Calculated properties

HSE06 hybrid DFT gives a neutral La vacancy (V_{La}) in BiLaO2Te [I4mm] (25-atom cell, from the pure elements) (remark: doubtful: the cell, or its vacuum, may be too small for this result) a formation energy of 8.9 eV.

DFT (PBEsol) gives a neutral In antisite on the Al site (In_{Al}) in AlInLi2Se4 [I-42m] (40-atom cell, from the pure elements) a formation energy of 0.9 eV.

HSE06 hybrid DFT predicts that a neutral O vacancy (V_{O}) in K2O6SnTa [Fm-3m] (30-atom cell, from the pure elements) (remark: doubtful: it includes the strain energy of another functional's geometry) has a formation energy of -1.9 eV.

HSE06 hybrid DFT predicts that a neutral Se self-interstitial (Se_{i}) in B2K2Se7 [P-1] (44-atom cell, from the pure elements) (remark: doubtful: it includes the strain energy of another functional's geometry) has a formation energy of 1.1 eV.

vdW-DF3-opt2 gives a neutral Mo vacancy (Vac_{Mo}) in MoV4Zr [F-43m] (24-atom cell, from the pure elements) (remark: doubtful: it includes the strain energy of another functional's geometry) a formation energy of 4.7 eV.

r2SCAN meta-GGA predicts that a neutral As vacancy (V_{As}) in AsKNa2S4 [I-42m] (32-atom cell, from the pure elements) has a formation energy of 5.4 eV.

r2SCAN meta-GGA gives a neutral Ge antisite on the Ta site (Ge_{Ta}) (14-fold site) in Ge4Hf2Ta3 [P21/c] (36-atom cell, from the pure elements) a formation energy of 4.2 eV.

HSE06+D3(BJ) predicts that the neutral H interstitial (H_{i}) in I [P2/c] (32-atom cell, from the pure elements) (remark: doubtful: it includes the strain energy of another functional's geometry) has a formation energy of 0.8 eV.